{"formula": "indium gallium oxide (amorphous, 1 In per 5 Ga)", "case": "O atom (bonded to 1 In and 2 Ga; 3.15 Å from the defect) at an O vacancy holding one H (charge +1; as H on metal; the missing O was bonded to 3 Ga; nearest metals Ga at 1.8 Å, Ga at 1.9 Å, Ga at 2.2 Å, Ga at 3.6 Å and Ga at 3.8 Å)", "xc": "HSE06 on r2SCAN geometries", "remark": "such values missed their lab check; a learned potential made the glass", "¹⁷O quadrupole coupling constant (C_Q) [MHz]": 5.62}
{"formula": "amorphous indium gallium zinc oxide with an atomic ratio of In:Ga:Zn = 2:1:1", "case": "O atom (bonded to 3 In; 3.59 Å from the defect) at an O vacancy holding two H (charge +2; as one H on metal and a hydroxyl; the missing O was bonded to 1 In, 2 Ga and 1 Zn; nearest metals Ga at 1.7 Å, Zn at 2.0 Å, In at 2.2 Å, Ga at 2.9 Å and In at 3.8 Å)", "xc": "DFT-r2SCAN", "remark": "such values missed their lab check; a learned potential made the glass", "¹⁷O quadrupole coupling constant (C_Q) [MHz]": 5.54, "EFG asymmetry parameter η": 0.42}
{"formula": "indium zinc oxide (amorphous, 1 In per 1 Zn)", "case": "O atom (bonded to 1 In and 3 Zn; 3.06 Å from the defect) at interstitial H (charge +1; as a hydroxyl; nearest metals Zn at 2.3 Å, Zn at 2.3 Å, Zn at 2.6 Å, In at 2.6 Å and In at 2.8 Å)", "xc": "LAK on r2SCAN geometries", "remark": "such values missed their lab check; a learned potential made the glass", "¹⁷O quadrupole coupling constant (C_Q) [MHz]": 3.45}
{"formula": "indium zinc oxide (amorphous, 2 In per 1 Zn)", "case": "O atom (bonded to 4 In; 2.75 Å from the defect) at an O vacancy holding one H (charge -1; as H on metal; the missing O was bonded to 4 In; nearest metals In at 1.7 Å, In at 2.4 Å, In at 2.5 Å, In at 2.5 Å and Zn at 2.8 Å)", "xc": "HSE06 on r2SCAN geometries", "remark": "such values missed their lab check; a learned potential made the glass; it may ionize in a larger cell; metals trap two of the electrons, and in HSE06 such forms are almost never as stable as charge +1; includes a lasting rearrangement of the glass", "¹⁷O quadrupole coupling constant (C_Q) [MHz]": 2.70}
{"formula": "indium zinc oxide (amorphous, 1 In per 3 Zn)", "case": "O atom (bonded to 1 In and 3 Zn; 3.88 Å from the defect) at interstitial H (charge -1; as H on metal; nearest metals Zn at 1.6 Å, Zn at 1.7 Å, Zn at 2.8 Å, Zn at 3.1 Å and Zn at 3.2 Å)", "xc": "DFT-r2SCAN", "remark": "such values missed their lab check; a learned potential made the glass; usually not the lowest form at this charge; includes a lasting rearrangement of the glass", "¹⁷O quadrupole coupling constant (C_Q) [MHz]": 2.31, "EFG asymmetry parameter η": 0.05}
{"formula": "amorphous In-Ga-Zn oxide (In:Ga:Zn = 2:3:1)", "case": "O atom (bonded to 2 In and 1 Ga; 3.00 Å from the defect) at an O vacancy holding two H (charge 0; as two H on metals; the missing O was bonded to 2 In and 2 Ga; nearest metals Ga at 2.2 Å, In at 2.3 Å, In at 2.4 Å, Ga at 2.5 Å and In at 3.4 Å)", "xc": "LAK on r2SCAN geometries", "remark": "such values missed their lab check; a learned potential made the glass", "¹⁷O quadrupole coupling constant (C_Q) [MHz]": 6.04}
{"formula": "amorphous In-Ga oxide (In:Ga = 1:2)", "case": "O atom (bonded to 3 In and 1 Ga; 2.74 Å from the defect) at an O vacancy (charge 0; the missing O was bonded to 2 In and 2 Ga; nearest metals Ga at 1.5 Å, In at 1.8 Å, In at 2.2 Å, Ga at 2.5 Å and Ga at 3.7 Å)", "xc": "HSE06 on r2SCAN geometries", "remark": "such values missed their lab check; a learned potential made the glass", "¹⁷O quadrupole coupling constant (C_Q) [MHz]": 4.21}
{"formula": "gallium zinc oxide (amorphous, 1 Ga per 2 Zn)", "case": "O atom (bonded to 2 Ga and 2 Zn at 1.92 to 2.07 Å), quenched sample no. 7, free of defects", "xc": "r2SCAN with semicore states", "remark": "such values missed their lab check; a learned potential made the glass", "¹⁷O quadrupole coupling constant (C_Q) [MHz]": -2.67}